Simulation summary

At the HSE06 level, a S_Si-Au_Si pair in diamond cubic Si [Fd-3m, #227] (charge +1, spin 1, about C3v symmetry, nucleus: Si with 4 Si at 2.33 to 2.36 Å, 3.81 Å from the atom with the most spin, mean of 3 alike) (remark: the ground state is unsure; the isotropic part lacks core polarization) shows an isotropic ²⁹Si hyperfine coupling a of 3.46 MHz and an axial ²⁹Si hyperfine coupling b (A∥ = a + 2b) of -0.41 MHz. At the rev-vdW-DF2//r²SCAN+rVV10 level, the ligand transfer F* + HCOOH → HCOO* + HF, which hands HCOO to a top In atom (originally bonded to 6 F) on InF3(01-12) (1.17 nm² cell) (remark: not checked against measurements) shows an adsorption energy before reaction (negative if bound) of -1.07 eV, a reaction energy (from the separated reactants to the adsorbed products, before desorption) of -0.29 eV and a reaction energy (from the separated reactants to the separated products, in the surface's lowest form found) of -0.59 eV.